First-principles data

ordered In0.2Ga0.4Al0.4P in C222_1
functional: SevenNet-l3i5 (machine-learned potential)
formation energy: -0.47 eV/atom

BaLaFeO4 in I4mm
functional: optB88-vdW
density of states within about 0.2 eV of the Fermi level: 0.469 states/eV per atom
spin polarisation near the Fermi level: -58.40 %
largest spin moment on one atom: 3.238 μB

Fe2GeSbZr2 in I-42d, spin-unpolarized
functional: r²SCAN
volume: 18.0 Å³/atom

Bi3O9RuSc2 in P-3m1
functional: HSE
calculated band gap: 0.00 eV